Simulation summary

ZrTiS4, 2D sheet
functional: hybrid DFT (HSE06)
ionization potential: 6.8 eV

NaCaVO4 (space group Cmcm, no. 63), titanium-on-vanadium substitution, substitution level 1/4
functional: DFT (PBEsol)
substitution energy: 1.5 eV

Hf6O (space group C2/m), N substituting for O, 1 in 4
functional: DFT (r2SCAN)
DOS within ~0.4 eV of E_F: 0.590 states/eV per atom

TaWS2Se2, Br substituting for Se (next to 1 Ta and 2 W) in a sheet, 1 in 12
functional: rMS-RPBEl
remark: doubtful
E_vac − E_F: 5.6 eV

Ti2Pd2In (space group P4/mbm, no. 127), (100) facet, t_film = 14.7 Å
functional: hybrid DFT (HSE06)
calculated band gap: 0.0 eV

Ru2RhNi2Al5 (space group P4mm, no. 99), neutral ruthenium vacancy defect (14-fold site), 40 atoms per supercell, pure elements as reference
functional: r2SCAN-L
remark: doubtful: it includes the strain energy of another functional's geometry
formation energy E_f: 1.4 eV

Cu2HgSiSeTe3 (space group Cm, no. 8)
functional: hybrid DFT (HSE06)
calculated lowest direct bandgap: 0.815 eV

In5Te2SeS2 (space group C2/m, no. 12), neutral sulfur interstitial, 30-atom supercell
functional: hybrid DFT (HSE06)
DOS within ~0.4 eV of E_F: 0.283 states/eV per atom

Ti5Ru4Ga (space group P4/mmm, no. 123), (110) facet, t_film = 8.7 Å
functional: DFT-LDA
E_vac − E_F: 4.4 eV

YZn2Ga2 (space group I4/mmm, no. 139), (100) facet, t_film = 6.1 Å
functional: DFT (r2SCAN)
remark: doubtful
DOS within ~0.2 eV of E_F: 0.487 states/eV per atom

LaRu2Sb2, thin (101)-oriented layer, slab thickness of about 8 Å, indexed in the ordered cell, Sb atoms nearest the surface replaced with As
functional: MS0
DOS within ~0.2 eV of E_F: 0.449 states/eV per atom
spin polarization ratio near the Fermi energy: -8.58 %
highest spin magnetic moment among all atomic sites: 0.610 μB

LaYBi2 (space group R-3m, no. 166)
functional: DFT (PBEsol)
Debye temperature derived from elastic moduli: 198.1 K

Ta2AlC MAX phase (space group P6_3/mmc, no. 194), (10-10) facet, t_film = 10.6 Å
functional: HSEsol+SOC
remark: doubtful: it includes the strain energy of another functional's geometry
specific surface energy: 3.4 J m-2

Ca2In2Bi3 (space group C2/m)
functional: DFT (PBEsol)
calculated band gap: 0.0 eV

Ba2AgO4 (space group Fmmm)
functional: OFR2
DOS within ~0.4 eV of E_F: 0.395 states/eV per atom

Ti3AuC (space group Cmcm)
functional: hybrid DFT (HSE06)
DOS within ~0.4 eV of E_F: 0.480 states/eV per atom